{"formula": "TaRh₄Al₅ intermetallic", "sg": "No. 123", "case": "(110) facet, 6.2 Å slab", "xc": "optB88-vdW", "remark": "doubtful: it includes the strain energy of another functional's geometry", "surface energy [J/m2]": 2.00}
{"formula": "RhZnSn intermetallic", "sg": "No. 216", "case": "(110) facet, 4.3 Å slab", "xc": "HSE", "calculated band gap [eV]": 0.00}
{"formula": "magnesium titanium carbide MgTi₂C", "sg": "No. 194", "case": "neutral magnesium-site vacancy, 32-atom host supercell, chemical potentials taken from the elemental phases", "xc": "LAK", "remark": "doubtful: it includes the strain energy of another functional's geometry", "formation energy [eV]": 2.00}
{"formula": "Mg5VRh6", "sg": "Cmmm", "case": "(010) surface, 6.5 Å film", "xc": "N12", "density of states within about 0.2 eV of the Fermi level [states/eV per atom]": 0.596}
{"formula": "YCuAl", "sg": "P31m", "case": "Pb substituting for Al, 1 in 9", "xc": "r2SCAN+SOC", "substitution energy [eV]": 0.28}
{"formula": "ordered In₀.₃₇₅Ga₀.₂₅Al₀.₃₇₅P", "sg": "No. 6", "xc": "DD-r2SCANH", "calculated widest gap near the Fermi level [eV]": 2.197, "calculated gap between filled and empty levels [eV]": 2.197}
{"formula": "Ga₄Al₃P₄As₃", "sg": "No. 44", "case": "neutral phosphorus-site vacancy (site 1 of 4), calculated in a cell of 28 atoms", "xc": "EV93", "calculated widest gap near the Fermi level [eV]": 0.639, "calculated gap between filled and empty levels [eV]": 0.000}
{"formula": "rubidium chromium selenide RbCrSe₂", "sg": "No. 166", "xc": "HSE", "largest spin moment on one atom [μB]": 3.217}
{"formula": "Sc4Ir3Ag", "sg": "R-3m", "case": "(11-20) surface, 9.1 Å film", "xc": "GGA-PBEsol", "surface energy [J/m2]": 1.64}
{"formula": "NiAu intermetallic", "sg": "No. 129", "case": "(001) facet, 13.9 Å slab", "xc": "r2SCAN+rVV10", "remark": "doubtful", "work function [eV]": 4.99}
{"formula": "InGa2Al5N8", "sg": "Pmm2", "case": "neutral Al vacancy (site 3 of 4), 32-atom cell, from the pure elements", "xc": "SCAN", "remark": "doubtful: it includes the strain energy of another functional's geometry", "formation energy [eV]": 7.27}
{"formula": "Mg₂MnRh₃ intermetallic", "sg": "No. 123", "case": "substitutional zinc on the magnesium site, 1 of 8 replaced", "xc": "PBEsol+DMFT", "largest lasting moment of a d shell in the paramagnet [μB]": 3.749, "largest instantaneous moment of a d shell [μB]": 3.888}
{"formula": "Cu2GeSTeSe", "sg": "P1", "xc": "HSE", "calculated band gap [eV]": 0.00}
{"formula": "Au6CuIn2", "sg": "P42/mnm", "case": "(001) surface, 8.0 Å film", "xc": "r²SCAN", "density of states within about 0.2 eV of the Fermi level [states/eV per atom]": 0.395}
{"formula": "HfCuZn intermetallic", "sg": "No. 187", "case": "(112̄0) facet, 10.7 Å slab", "xc": "TASK", "density of states within about 0.2 eV of the Fermi level [states/eV per atom]": 0.699}
{"formula": "Cu₂C₃S₃", "sg": "No. 2", "xc": "GGA-PBEsol", "bulk modulus [GPa]": 60}
{"formula": "Ta₂Co₃Au₂ intermetallic", "sg": "No. 166", "case": "(0001) facet, 13.3 Å slab", "xc": "BEEF-vdW", "work function [eV]": 5.03}
{"formula": "Hg₃S₂Se", "sg": "No. 36", "xc": "PET-MAD-S 1.6 (machine-learned potential)", "shear modulus (Hill average) [GPa]": 13.03, "Young's modulus (Hill average) [GPa]": 36.04, "Poisson's ratio (Hill average)": 0.383, "longitudinal speed of sound in a polycrystal [km/s]": 3.020, "transverse speed of sound in a polycrystal [km/s]": 1.314, "elastic Debye temperature [K]": 146.7}
{"formula": "MnIr3", "sg": "P-6m2", "case": "(11-20) surface, 4.0 Å film", "xc": "GGA-PBEsol", "magnetic moment [μB/atom]": 0.09}
{"formula": "AlB2-type vanadium diboride", "case": "substitutional tungsten on the vanadium site, doped with 12.5% tungsten", "xc": "LDA+SOC", "density of states within about 0.4 eV of the Fermi level [states/eV per atom]": 0.411}
{"formula": "BiGaSnTe", "sg": "R3m", "case": "sheet, 1 layer", "xc": "rVV10", "remark": "doubtful: the gap is so narrow that the bands may be crossed or inverted", "calculated band gap [eV]": 0.11}
{"formula": "Ti₅Nb₃C₂N₆", "sg": "No. 6", "xc": "r²SCAN", "density of states within about 0.4 eV of the Fermi level [states/eV per atom]": 0.385}
{"formula": "ordered Cd₀.₈₇₅Hg₀.₁₂₅S₀.₈₇₅Se₀.₁₂₅", "sg": "No. 160", "case": "neutral sulfur-site vacancy (site 3 of 7), 48-atom host supercell, chemical potentials taken from the elemental phases", "xc": "HSE", "remark": "doubtful: it includes the strain energy of another functional's geometry", "formation energy [eV]": 3.02}
{"formula": "Ag₄Au₅Cu intermetallic", "sg": "No. 10", "xc": "PET-OMat-S (machine-learned potential)", "volume [Å³/atom]": 17.3}
{"formula": "potassium thorium gold telluride K₂ThAu₂Te₄", "sg": "No. 12", "xc": "MS-B86bl", "electron effective mass [m_e]": 0.60}
{"formula": "scandium zirconium nitride ScZrN₂", "sg": "No. 123", "xc": "HSE", "density of states within about 0.4 eV of the Fermi level [states/eV per atom]": 0.179}
{"formula": "magnesium tungsten oxide MgW₂O₆", "sg": "No. 31", "case": "substitutional calcium on the magnesium site, 1 of 4 replaced", "xc": "GGA-PBEsol", "density of states within about 0.4 eV of the Fermi level [states/eV per atom]": 0.283}
{"formula": "gallium orthotantalate", "sg": "No. 12", "xc": "r²SCAN", "formation energy [eV/atom]": -2.65}
{"formula": "Y3Rh2Sn", "sg": "P4/mmm", "case": "(110) surface, 9.5 Å film", "xc": "HSE", "calculated band gap [eV]": 0.00}
{"formula": "CoNi₃Al₄ intermetallic", "sg": "No. 12", "case": "substitutional copper on the cobalt site, 1 of 4 replaced", "xc": "GGA-PBEsol", "density of states within about 0.4 eV of the Fermi level [states/eV per atom]": 0.478, "net spin moment of the cell [μB]": 0.000, "largest spin moment on one atom [μB]": 0.000}
{"formula": "CaNbB4", "sg": "P6/mmm", "case": "(11-20) surface, 7.7 Å film", "xc": "SevenNet-l3i5 (machine-learned potential)", "surface energy [J/m2]": 1.77}
{"formula": "barium magnesium sulfide BaMgS₂", "sg": "No. 59", "case": "(001) facet, 9.4 Å slab", "xc": "HSE", "electron affinity [eV]": 1.76}